Calculations on SrI<sub>2</sub> [P-3m1] with HSE06+D3 yield a computed band gap E<sub>g</sub> of 4.46 eV.
Calculations on BaCN2 [Pa-3] with HSE06 yield a computed band gap E<sub>g</sub> of 5.15 eV.
With r2SCAN, we obtain for MgZn<sub>2</sub>Be<sub>2</sub>Te<sub>5</sub> [C2] a computed band gap E<sub>g</sub> of 2.56 eV.
With LDA, we obtain for Cs2BaSiO4 [C2/m] a computed band gap E<sub>g</sub> of 3.80 eV.